Calculated properties

compound & symmetry & functional & result \\
\hline
211 MAX phase AlTa$_2$C & - & DFT-r2SCAN & formation energy per atom -0.59 eV atom⁻¹ \\
tetragonal AlMg$_2$AgSe$_4$ (110) & #121 & r2SCAN+rVV10 & γ$_{surf}$ 0.61 J m⁻² \\